First-principles data

When the P(Si)-Ti(Si) complex in beta-trisilicon tetranitride [P6_3/m, no. 176] (charge +1, atom: N with 1 P at 1.62 Å, 1 Si at 1.75 Å and 1 Ti at 1.94 Å, 1.6 Å from the defect) is calculated with r²SCAN, the ground-state Bader charge of N is -2.06 e and the defect-induced change in the Bader charge on nitrogen is 0.25 e.